[HSE] monoclinic zirconium oxide, copper incorporated on the zirconium sublattice, charge +2, spin 3/2, about C1 symmetry, nucleus: Zr with 7 O at 2.04 to 2.36 Å, 2.36 Å from the atom with the most spin (remark: hardly checked against measurements for such a metal; a lower, rearranged state exists; the ground state is unsure; the isotropic part lacks core polarization): axial ⁹¹Zr hyperfine coupling b (A∥ = a + 2b) = -0.20 MHz
[PBEsol on HSE06 geometries] ordered Hf0.5Zr0.5O2 [Pc], hafnium vacancy, polar orthorhombic phase, Hf and Zr in alternate (001) planes, charge -1, spin 1/2, about C1 symmetry, nucleus: Zr with 7 O at 2.07 to 2.42 Å, 3.26 Å from the atom with the most spin (remark: the state is in doubt; the isotropic part lacks core polarization): axial ⁹¹Zr hyperfine coupling b (A∥ = a + 2b) = 0.03 MHz